Simulation summary

compound	space group	method	result
CaIn(BO3)2	R-3, No. 148	r²SCAN	field gradient Vzz (O) 4.44 ×10²¹ V/m²; field gradient's asymmetry (O) 0.80; quadrupole coupling size (O) 2.75 MHz; highest NQR line (O) 0.752 MHz
Ba2AlTe3O12	R-3m, No. 166	r²SCAN	field gradient Vzz (Ba) -0.60 ×10²¹ V/m²; field gradient's asymmetry (Ba) 0.00; quadrupole coupling size (Ba) 3.40 MHz; highest NQR line (Ba) 1.70 MHz; field gradient Vzz (Al) 0.25 ×10²¹ V/m²; field gradient's asymmetry (Al) 0.00
Ba3CaSn2O6	P-3m1, No. 164	r²SCAN	field gradient Vzz (O) 4.41 ×10²¹ V/m²; field gradient's asymmetry (O) 0.49; quadrupole coupling size (O) 2.73 MHz; highest NQR line (O) 0.785 MHz
ordered Zr0.5Ti1.5Bi	C2/m, No. 12	r²SCAN	field gradient Vzz (Zr) -7.65 ×10²¹ V/m²; field gradient's asymmetry (Zr) 0.73; quadrupole coupling size (Zr) 32.6 MHz; highest NQR line (Zr) 9.01 MHz
TlCdZnCl5	C2/c, No. 15	r²SCAN+rVV10	field gradient Vzz (Tl) 11.0 ×10²¹ V/m²; field gradient's asymmetry (Tl) 0.02; field gradient Vzz (Cd) -9.17 ×10²¹ V/m²; field gradient's asymmetry (Cd) 0.28; field gradient Vzz (Zn) -1.38 ×10²¹ V/m²; field gradient's asymmetry (Zn) 0.48
CaY3Bi4	P2/c, No. 13	r²SCAN+rVV10	field gradient Vzz (Ca) 0.02 ×10²¹ V/m²
RuAsTe	P21/c, No. 14	r²SCAN	field gradient Vzz (Ru) -7.15 ×10²¹ V/m²; field gradient's asymmetry (Ru) 0.49; quadrupole coupling size (Ru) 79.6 MHz; highest NQR line (Ru) 22.9 MHz; field gradient Vzz (As) 20.9 ×10²¹ V/m²; field gradient's asymmetry (As) 0.25
V6NiIr	Pm-3, No. 200	r²SCAN	field gradient Vzz (V) -2.76 ×10²¹ V/m²; field gradient's asymmetry (V) 0.79; quadrupole coupling size (V) 3.48 MHz; highest NQR line (V) 0.695 MHz; field gradient Vzz (Ni) 0.00 ×10²¹ V/m²; field gradient Vzz (Ir) 0.00 ×10²¹ V/m²
SrRh2GaSn	P4/nmm	r²SCAN	field gradient Vzz (Sr) -1.44 ×10²¹ V/m²; field gradient's asymmetry (Sr) 0.00; quadrupole coupling size (Sr) 10.6 MHz; highest NQR line (Sr) 1.77 MHz; field gradient Vzz (Ga) 4.11 ×10²¹ V/m²; field gradient's asymmetry (Ga) 0.00
Sc2MgCo9	R-3m, No. 166	r²SCAN	field gradient Vzz (Sc) 1.11 ×10²¹ V/m²; field gradient's asymmetry (Sc) 0.00; quadrupole coupling size (Sc) 5.89 MHz; highest NQR line (Sc) 1.26 MHz; field gradient Vzz (Mg) 1.18 ×10²¹ V/m²; field gradient's asymmetry (Mg) 0.00
SrPdGaSn	R3m, No. 160	r²SCAN	field gradient Vzz (Sr) -2.88 ×10²¹ V/m²; field gradient's asymmetry (Sr) 0.00; quadrupole coupling size (Sr) 21.2 MHz; highest NQR line (Sr) 3.54 MHz; field gradient Vzz (Pd) 4.14 ×10²¹ V/m²; field gradient's asymmetry (Pd) 0.00
Ti3V2W(PO4)6	R3, No. 146	r²SCAN+U	field gradient Vzz (W) 3.60 ×10²¹ V/m²; field gradient's asymmetry (W) 0.00
Na2CdZn2O4	C2/m, No. 12	r²SCAN	field gradient Vzz (Zn) -9.11 ×10²¹ V/m²; field gradient's asymmetry (Zn) 0.28; quadrupole coupling size (Zn) 26.9 MHz; highest NQR line (Zn) 7.94 MHz
Zr6Ni7Al16	Fm-3m	r²SCAN	field gradient Vzz (Zr) 4.86 ×10²¹ V/m²; field gradient's asymmetry (Zr) 0.00; quadrupole coupling size (Zr) 20.7 MHz; highest NQR line (Zr) 6.21 MHz
KPO2F2	Pnma, No. 62	r²SCAN	field gradient Vzz (O) 7.58 ×10²¹ V/m²; field gradient's asymmetry (O) 0.21; quadrupole coupling size (O) 4.69 MHz; highest NQR line (O) 1.40 MHz
ordered HgTe0.25S0.75	Pmn21, No. 31	r²SCAN+rVV10	field gradient Vzz (Te) 3.11 ×10²¹ V/m²; field gradient's asymmetry (Te) 0.54